An atomically thin sheet of Ga₃TeSeS [Cm] (1-layer) was studied in LDA, where its hole mass (harmonic mean over directions) equals 0.203 m_e.